Computed values

TM gives Mo2IrNiSi2 (F-43m, No. 216) (external pressure of 8 GPa) a density of electronic states g(E) within roughly 0.4 eV on either side of the Fermi level of 0.908 states/eV per atom.
N12 predicts that Ta2TiWCo8 (P-4m2, No. 115) has a density of electronic states g(E) within roughly 0.4 eV on either side of the Fermi level of 1.609 states/eV per atom, a spin polarization around the Fermi energy of -10.36 % and a max. atomic spin moment ms of 0.375 μ_B.
PBEsol predicts that Ga4GeSe3 (P2/c, No. 13) has a density of electronic states g(E) within roughly 0.4 eV on either side of the Fermi level of 0.274 states/eV per atom.
PBEsol predicts that CoRh3Cu4Al8 (Imm2, No. 44) (+1.5% isotropic strain within the (001) plane) has a density of electronic states g(E) within roughly 0.4 eV on either side of the Fermi level of 0.139 states/eV per atom, a ΔE vs. the undeformed cell of 6.022 meV per atom and an average in-plane normal stress (+ tensile, − compressive) of 5.257 GPa.
HSE06 gives Nb4MoSi3C8 (P3m1, No. 156) ((0001) biaxial strain, ε∥ = +1.6%, ε⊥ = 0) (remark: doubtful: the average over energy may be far from the value at the Fermi level itself, and can even change the other way) a density of electronic states g(E) within roughly 0.4 eV on either side of the Fermi level of 0.342 states/eV per atom.
r2SCAN+SOC gives MoWCoNi2Si4 (C2, No. 5) (external pressure of 8 GPa) a density of electronic states g(E) within roughly 0.4 eV on either side of the Fermi level of 0.439 states/eV per atom.
HISS+SOC gives Hf4MoGa (P4/mcc, No. 124) (same cell size and shape as Hf4FeGa) a density of electronic states g(E) within roughly 0.4 eV on either side of the Fermi level of 0.756 states/eV per atom.
PBEsol gives MnGe2 (P4/mmm, No. 123) (ferromagnetic (001) planes stacked antiferromagnetically) a density of electronic states g(E) within roughly 0.4 eV on either side of the Fermi level of 0.637 states/eV per atom, a max. atomic spin moment ms of 0.699 μ_B and an energy difference ΔE with respect to the ferromagnetically initialised state of -1.36 meV per Mn atom.